Computed values

With r²SCAN+rVV10, we obtain for a free-standing (001) slab of tetragonal (P42/nmc) Hf0.5Zr0.5O2 with 6 cation layers (Miller indices referred to a 3.6 × 3.6 × 5.2 Å cell, alternating Hf and Zr planes, 1 HF adsorbed per 26 Å² cell on each surface) (remark: not checked against measurements; the film left that phase as it relaxed, and what it became depends on the search; sensitive to the arrangement of H) an average bond length of 2-fold cation-coordinated OH at the termination with the higher vacuum level of 2.15 Å and a mean net charge per OH from Bader analysis (bound to 2 cations, higher-vacuum-level face) of -0.68 e.